Calculated properties

When low quartz (SiO2) ((0001)-plane biaxial strain: +2%, cell clamped out of plane) is calculated with non-SCC DFTB (tight binding), the strain energy per atom is 2.269 meV atom⁻¹ and the mean in-plane normal stress in the tension-positive convention is 1.417 GPa.
When zinc-blende SiC ([001] axis strained by -3%, remaining dimensions unchanged) is calculated with Tersoff (force field), the strain energy per atom is 11.44 meV atom⁻¹ and the uniaxial stress σ (positive in tension) is -11.93 GPa.
When NiAs-type ScTe (space group P63/mmc) (+1.2% uniaxial strain along [0001]) is calculated with MACE-MPA-0 (machine-learned potential), the strain energy per atom is 0.445 meV atom⁻¹ and the uniaxial stress σ (positive in tension) is 0.454 GPa.
When NaCl-type LiI ((001)-plane biaxial strain: +1.5%, cell clamped out of plane) is calculated with PBEsol, the strain energy per atom is 1.694 meV atom⁻¹ and the mean in-plane normal stress in the tension-positive convention is 0.750 GPa.
When L12 Ga3Sc ((111)-plane biaxial strain: -2.25%, cell clamped out of plane) is calculated with PET-OMAD-S (machine-learned potential), the strain energy per atom is 9.481 meV atom⁻¹ and the mean in-plane normal stress in the tension-positive convention is -4.612 GPa.
We ran r2SCAN+D3(BJ) on B2NP (space group Cm) (uniaxial strain ε = -1.5% along [010]) and found that its strain energy per atom is 3.840 meV atom⁻¹ and its uniaxial stress σ (positive in tension) is -8.689 GPa.
We ran r2SCAN on fluorite-type Ga2Au ((001)-plane biaxial strain: +3%, cell clamped out of plane) (remark: doubtful) and found that its strain energy per atom is 18.62 meV atom⁻¹.
When AlB2P2As (space group I-4m2) (+1.5% uniaxial strain along [001]) is calculated with r2SCAN+D4, the strain energy per atom is 2.370 meV atom⁻¹ and the uniaxial stress σ (positive in tension) is 3.460 GPa.